First-principles data

Calculations on Cs2LiOCl in #123 with PET-MAD-S 1.6 (machine-learned potential) yield a minimum optical phonon frequency ω_min at the Γ point (imaginary modes negative) of -33.91 cm-1.
With rVV10, we obtain for BiAsSe3 in #160 a minimum optical phonon frequency ω_min at the Γ point (imaginary modes negative) of 32.19 cm-1.
Calculations on InAlGa2Sb4 in #38 with PET-OMAD-S (machine-learned potential) yield a minimum optical phonon frequency ω_min at the Γ point (imaginary modes negative) of 36.25 cm-1.
With GFN1-xTB (tight binding), we obtain for Sn6PbSi3 in #160 a minimum optical phonon frequency ω_min at the Γ point (imaginary modes negative) of 19.58 cm-1.
Calculations on HfZrNb2V4Ge4 in #107 with HSE06 yield a minimum optical phonon frequency ω_min at the Γ point (imaginary modes negative) of 94.79 cm-1.
Calculations on K3ScCl6 in R-3 (+2.4% uniaxial strain along [0001]) with HSE06 yield a minimum optical phonon frequency ω_min at the Γ point (imaginary modes negative) of 53.23 cm-1.
Calculations on NaBeSb in #187 with LDA yield a minimum optical phonon frequency ω_min at the Γ point (imaginary modes negative) of 111.6 cm-1.
With PBEsol, we obtain for BeMg3Te4 in #8 a minimum optical phonon frequency ω_min at the Γ point (imaginary modes negative) of 37.07 cm-1, an average high-frequency dielectric constant of 6.154 and a directionally averaged long-wavelength refractive index of 2.481.
With PBEsol, we obtain for ordered InP0.75Sb0.25 in #121 a minimum optical phonon frequency ω_min at the Γ point (imaginary modes negative) of 53.11 cm-1.
Calculations on FrCdCl3 in #221 with PET-MAD-S 1.6+D3(BJ) (machine-learned potential) yield a minimum optical phonon frequency ω_min at the Γ point (imaginary modes negative) of 48.99 cm-1.
With PBEsol, we obtain for A15 V3Si in #223 a minimum optical phonon frequency ω_min at the Γ point (imaginary modes negative) of 99.89 cm-1.
Calculations on Cs3TlF4 in #160 with optB88-vdW yield a minimum optical phonon frequency ω_min at the Γ point (imaginary modes negative) of 33.28 cm-1.